Computed values

amorphous 2:3:1 indium-gallium-zinc oxide, O atom (bonded to 1 In, 1 Ga and 1 Zn at 1.78 to 2.09 Å), pristine, quenched model 8 by r2SCAN meta-GGA (remark: such values missed their lab check; a learned potential made the glass) -> quadrupole coupling C_Q of ¹⁷O 4.18 MHz, field-gradient asymmetry η 0.46
amorphous Ga-Zn oxide (Ga:Zn = 1:1), O atom (bonded to 2 Ga and 1 Zn; 3.37 Å from the defect) at an O vacancy (charge +2; the missing O was bonded to 4 Zn; nearest metals Zn at 1.8 Å, Zn at 2.1 Å, Zn at 2.4 Å, Zn at 2.5 Å and Ga at 3.0 Å) by HSE06 on r2SCAN geometries (remark: such values missed their lab check; a learned potential made the glass) -> quadrupole coupling C_Q of ¹⁷O -5.03 MHz
amorphous 1:4:1 indium-gallium-zinc oxide, O atom (bonded to 2 Ga and 1 Zn; 3.39 Å from the defect) at an O vacancy (charge 0; the missing O was bonded to 1 In, 2 Ga and 1 Zn; nearest metals Ga at 1.5 Å, Zn at 1.7 Å, Ga at 2.3 Å, In at 2.3 Å and Ga at 3.5 Å) by r2SCAN meta-GGA (remark: such values missed their lab check; a learned potential made the glass) -> quadrupole coupling C_Q of ¹⁷O 3.97 MHz, field-gradient asymmetry η 0.78
amorphous In-Ga-Zn oxide (In:Ga:Zn = 3:2:1), O atom (bonded to 1 In and 2 Ga; 3.08 Å from the defect) at an O vacancy (charge +2; the missing O was bonded to 4 In; nearest metals In at 2.3 Å, In at 2.5 Å, In at 2.6 Å, In at 2.9 Å and In at 3.2 Å) by r2SCAN meta-GGA (remark: such values missed their lab check; a learned potential made the glass) -> quadrupole coupling C_Q of ¹⁷O 5.47 MHz, field-gradient asymmetry η 0.42
amorphous In-Zn oxide (In:Zn = 1:1), O atom (bonded to 2 In and 2 Zn; 2.92 Å from the defect) at interstitial H (charge -1; as a hydroxyl; nearest metals Zn at 2.4 Å, Zn at 2.5 Å, Zn at 2.6 Å, Zn at 2.8 Å and In at 3.3 Å) by r2SCAN meta-GGA (remark: such values missed their lab check; a learned potential made the glass; it may ionize in a larger cell; metals trap two of the electrons, and in HSE06 such forms are almost never as stable as charge +1) -> quadrupole coupling C_Q of ¹⁷O 2.68 MHz, field-gradient asymmetry η 0.77
amorphous In-Zn-O with In:Zn = 2:1, O atom (bonded to 4 In at 2.07 to 2.24 Å), pristine, quenched model 4 by HSE06 on r2SCAN geometries (remark: such values missed their lab check; a learned potential made the glass) -> quadrupole coupling C_Q of ¹⁷O 2.09 MHz
amorphous Ga-Zn-O with Ga:Zn = 5:1, O atom (bonded to 3 Ga; 2.75 Å from the defect) at an O vacancy holding two H (charge +2; as one H on metal and a hydroxyl; the missing O was bonded to 3 Ga; nearest metals Ga at 1.8 Å, Ga at 2.0 Å, Ga at 2.2 Å, Ga at 3.1 Å and Zn at 3.6 Å) by r2SCAN meta-GGA (remark: such values missed their lab check; a learned potential made the glass) -> quadrupole coupling C_Q of ¹⁷O 5.27 MHz, field-gradient asymmetry η 0.39
amorphous In-Ga-O with In:Ga = 2:1, O atom (bonded to 3 In; 3.72 Å from the defect) at interstitial H (charge -1; as H on metal; nearest metals Ga at 1.5 Å, In at 2.5 Å, Ga at 2.6 Å, Ga at 3.1 Å and In at 3.4 Å) by HSE06 on r2SCAN geometries (remark: such values missed their lab check; a learned potential made the glass; usually not the lowest form at this charge; includes a lasting rearrangement of the glass) -> quadrupole coupling C_Q of ¹⁷O 5.42 MHz